DFT results

Crystal  Case  Theory  Remark  Result
gas-phase reaction WEtF5 → WF5 + Et  -  a collision-limit estimate on CCSD(T)//PBE0-D3(BJ)  not checked against measurements  log10 of the upper limit to the high-pressure-limit rate constant (s⁻¹) at 200 °C -1.0; log10 of the upper limit to the high-pressure-limit rate constant (s⁻¹) at 300 °C 2.7; log10 of the upper limit to the high-pressure-limit rate constant (s⁻¹) at 400 °C 5.3
adsorbate-free CoSi₂(111) cut to expose an intact Si-Co-Si sandwich layer  C atom (bonded to 2 O and C, and to Si of the surface) of intact adsorbed CF3COOH, adsorbed at a surface density of 0.91 × 10¹⁴ per cm²  PBEsol ΔSCF on r2SCAN+rVV10 geometries  not checked against measurements; at best metastable, as a reacted form is lower  C 1s CLS (reference: C bonded to 2 O and C in CF₃COOH gas, adsorbate-free surface WF added) -3.79 eV